Simulation summary

Mg2AgGa (P4/mmm) by DFT (r2SCAN) => plasma energy 8.21 eV, rms Fermi velocity ⟨v_F²⟩^(1/2) 12.8 ×10⁵ m/s, product of resistivity and mean free path 9.79 ×10⁻¹⁶ Ω m², minimum plasma frequency 7.45 eV, maximum plasma frequency 8.57 eV, ρ0λ along the best axis 9.27 ×10⁻¹⁶ Ω m²
SnGe2O6 (C2/c) by DFT (r2SCAN) => bulk-to-shear modulus ratio 1.54, longitudinal sound velocity 5.38 km/s, transverse elastic wave velocity vt 3.18 km/s, mean acoustic wave velocity 3.52 km/s, ΘD 442 K, κ_min 1.2 W/(m K)
KNdSiSe4 (P21) by r2SCAN+rVV10 => volume 28.2 A^3/atom
CsSn2(AsO4)3 (R-3c) by DFT (r2SCAN) => electric field gradient Vzz at Cs -14.3 ×10²¹ V/m², asymmetry parameter η of the Cs EFG tensor 0.00, size of the Cs NMR quadrupolar coupling CQ 1.18 MHz, highest Cs NQR frequency 0.254 MHz, electric field gradient Vzz at Sn -2.02 ×10²¹ V/m², asymmetry parameter η of the Sn EFG tensor 0.00